DFT results

r2SCAN gives the Al4Fe3N5 (061) surface (space group C222) a surface energy of 2.22 J/m².
r2SCAN gives the Ti4ON (01-12) surface (space group P-3m1) a surface energy of 1.87 J/m².
r2SCAN gives the AlGaMo (111) surface (space group Fdd2) a surface energy of 1.70 J/m².
r2SCAN+rVV10 gives the BeLa2B7 (011) surface (space group Pnma) a surface energy of 2.05 J/m².
r2SCAN+U gives the (100) surface of Mg3NiO4 (space group Cmmm) a surface energy of 1.11 J/m².
r2SCAN gives the Zr2PdZn11Ba12S28 (10-1) surface (space group Cm) a surface energy of 0.52 J/m².
r2SCAN predicts that the Ta5Zr6C10O2 (0001) surface (space group P-3m1) has a surface energy of 0.11 J/m².
r2SCAN gives the RuNi4Y (221) surface (space group Cmmm) a surface energy of 2.10 J/m².
r2SCAN gives the RhPt2Si (021) surface (space group Cmcm) a surface energy of 1.87 J/m².
r2SCAN predicts that the Ca4Sr4Ba4H5F19 (11-2) surface (space group C2) has a surface energy of 0.60 J/m².
r2SCAN predicts that the Mg6SeS5 (131) surface (space group C2/m) has a surface energy of 0.46 J/m².
r2SCAN predicts that the (010) surface of Y3GaC (space group Pnma) has a surface energy of 1.27 J/m².
r2SCAN predicts that the NiP (510) surface (space group Cmc2_1) (spin-restricted) has a surface energy of 1.22 J/m².
r2SCAN predicts that the Ni2NbTa3 (101) surface (space group Fmm2) (spin-restricted) has a surface energy of 2.84 J/m².
r2SCAN gives the NbBa2TlO6 (11-26) surface (space group R-3) a surface energy of 1.02 J/m².
r2SCAN predicts that the Y2NaOF5 (10-11) surface (space group P3m1) has a surface energy of 0.52 J/m².
r2SCAN predicts that the (102) surface of CuMg2AlTe4 (space group I-4) has a surface energy of 0.39 J/m².
r2SCAN predicts that the Cu2Ge2Te3 (01-12) surface (space group R-3m) has a surface energy of 0.19 J/m².
r2SCAN gives the (110) surface of SiO2 (space group Pm-3m) a surface energy of 0.81 J/m². Experimentally, SiO2 (amorphous) has a mean surface energy of 0.26 J/m² (296 K, total surface energy, anhydrous, heat of solution).
r2SCAN gives the V3Cr2Sc3Co4O16 (1-10) surface (space group P2) a surface energy of 1.34 J/m².
r2SCAN predicts that the CdZn3N2H4F6 (100) surface (space group Pmn2_1) has a surface energy of 0.30 J/m².
r2SCAN predicts that the Al3GaO6 (100) surface (space group Pc) has a surface energy of 1.82 J/m².
r2SCAN predicts that the Pd4Sb (001) surface (space group C2/m) has a surface energy of 1.03 J/m².
r2SCAN predicts that the Nb2B3 (010) surface (space group Cmcm) has a surface energy of 3.08 J/m².